First-principles data

Formula  Space group  System  experiment  Theory  Remark  Energy of formation [eV per atom]
Nb3CN2  Amm2  -  -  PW91  doubtful: it includes the strain energy of another functional's geometry  -0.90
trigonal SrMg$_2$FeH$_8$  P$\bar{3}$m1, no. 164  -  -  AM05  doubtful: it includes the strain energy of another functional's geometry  -0.38
HfVN2  Pmmn  -  -  r2SCAN meta-GGA  -  -1.47
orthorhombic Hf$_2$ZrW$_2$N$_5$  Imm2, no. 44  -  -  DFT-LDA  -  -1.67
rhombohedral TaNb$_3$Co$_8$  R3m, no. 160  -  -  SevenNet-0 (machine-learned potential)  -  -0.20
orthorhombic BaSr$_4$O$_5$  Immm, no. 71  -  -  DFT (PBEsol)  -  -2.76
BiSbTe3  R3m  -  -  optB86b-vdW  doubtful: it includes the strain energy of another functional's geometry  -0.17
SnPbSi6C4Ge4  Pm  -  -  RPBE  doubtful: it includes the strain energy of another functional's geometry  0.46
trigonal In$_2$TeS  P3m1, no. 156  -  -  PET-OMat-S+D3(BJ) (machine-learned potential)  -  -0.40
trigonal GeSi$_2$  P3m1, no. 156  -  -  PET-OMat-S (machine-learned potential)  -  0.02
Zn6Te2SSe3  C2  -  -  PET-OMAD-S+D3(BJ) (machine-learned potential)  -  -0.53
triclinic SnGeTeSe  P1, no. 1  -  -  WC  doubtful: it includes the strain energy of another functional's geometry  -0.22
trigonal NbS$_2$  P$\bar{3}$m1, no. 164  -  NbS2 (phase not stated): formation enthalpy -356 kJ/mol, or -1.23 eV/atom (298.15 K)  PBE+D3(BJ)  -  -1.14
monoclinic FeCo$_4$  C2/m, no. 12  -  -  DFT (PBE)  doubtful: it includes the strain energy of another functional's geometry  0.02
hexagonal MoSSe  P6$_3$mc, no. 186  -  -  DFT (PBEsol)  doubtful: it includes the strain energy of another functional's geometry  -0.84
tetragonal Sr$_2$HfTiO$_6$  P4/mmm, no. 123  -  -  DFT (PBEsol)  -  -3.36
tetragonal TaNbW$_3$  I4mm, no. 107  -  -  MACE-MPA-0 (machine-learned potential)  -  -0.09
monoclinic K$_4$Na$_4$AsPCl$_2$  Pm, no. 6  -  -  DFT (PBEsol)  -  -0.80
trigonal SnSiO$_4$  P321, no. 150  -  -  DFT-LDA  doubtful: it includes the strain energy of another functional's geometry  -2.19
GeSb2S2Te2  R3m  -  -  DFT-LDA  doubtful: it includes the strain energy of another functional's geometry  -0.15
orthorhombic Ti$_4$NbN$_5$  Immm, no. 71  -  -  DFT (PBE)  -  -1.59
monoclinic InGa$_5$Te$_6$  Cm, no. 8  two-dimensional structure, 1L  -  r²SCAN+D3(BJ)  -  -0.35
orthorhombic PbO  Pmn2$_1$, no. 31  two-dimensional structure, 1L  -  vdW-DF2  -  -1.24
monoclinic AlIn$_2$GaP$_3$As  Cm, no. 8  -  -  PBE+rVV10L  doubtful: it includes the strain energy of another functional's geometry  -0.32
trigonal AlScO$_3$  P3m1, no. 156  two-dimensional structure, 1L  -  PBE+D3(BJ)  -  -3.09
Ga3Se2S  Cm  sheet, 1 layer  -  DFT-LDA  doubtful: it includes the strain energy of another functional's geometry  -0.59
Li2GaAlO4  C2/m  -  -  PBEsol+D3(BJ)  doubtful: it includes the strain energy of another functional's geometry  -2.47
Zn2GaAl2InO8  C2/m  -  -  DFT (PBE)  -  -2.09
rhombohedral GaAlO$_3$  R$\bar{3}$, no. 148  -  -  WC  doubtful: it includes the strain energy of another functional's geometry  -2.48
orthorhombic PtNiSi$_2$  Pmn2$_1$, no. 31  -  -  PET-OMat-S (machine-learned potential)  -  -0.55
Ta2PdS6  C2/m  -  -  DFT (PBE)  doubtful: it includes the strain energy of another functional's geometry  -0.87
hexagonal SrPdPt$_4$  P$\bar{6}$m2, no. 187  -  -  MACE-MPA-0 (machine-learned potential)  -  -0.53